rhombohedral LaAlO3 in R-3c, Mn on Al's site by DD-RSH-CAM (remark: this charge state isn't settled) → r$_{min}$(Mn–O), charge state q = -1 2.06 Å, Mn displacement from the ideal lattice site, charge state -1 0.00 Å
hafnium orthosilicate in I4$_1$/amd, no. 141, interstitial Mn by r²SCAN → r$_{min}$(Mn–O), charge state q = -2 1.97 Å, r$_{min}$(Mn–O), charge state q = -3 2.01 Å
trigonal LN, Mn-on-Li substitution by r²SCAN (remark: this charge state isn't settled) → r$_{min}$(Mn–O), charge state q = +6 1.68 Å, Mn displacement from the ideal lattice site, charge state +6 0.06 Å, r$_{min}$(Mn–O), charge state q = +5 1.73 Å, Mn displacement from the ideal lattice site, charge state +5 0.11 Å, r$_{min}$(Mn–O), charge state q = +4 1.81 Å, Mn displacement from the ideal lattice site, charge state +4 0.14 Å
tungstic oxide in P2$_1$/c, no. 14, interstitial Mn by r²SCAN → r$_{min}$(Mn–O), charge state q = +4 1.90 Å, r$_{min}$(Mn–O), charge state q = +3 1.95 Å, r$_{min}$(Mn–O), charge state q = +2 2.09 Å